Within r2SCAN ΔSCF on r2SCAN+rVV10 geometries, a surface Mo atom (bonded to H and 10 Mo, and to Si of the adsorbate; level with the adsorbate-free surface's top heavy atom; one of 2 alike) beside the adsorbed product of the step SiH3(NiPr2) → SiH3* + NiPr2* on bare (110)-oriented molybdenum surface (surface concentration Γ = 0.89 nm⁻²) (remark: its lab check passed, but had no case like this; the product may have lower forms) is found to have a Mo 3d5/2 core-level binding energy relative to E_F (calibrated against one experimental peak) of 227.64 eV, a ΔBE(Mo 3d5/2) vs. the substrate peak of -0.26 eV, an initial-state part of BE(Mo 3d5/2) − BE(substrate Mo 3d5/2) of -0.21 eV and a Mo 3d5/2 XPS shift due to final-state effects, measured from the substrate's own peak of -0.05 eV.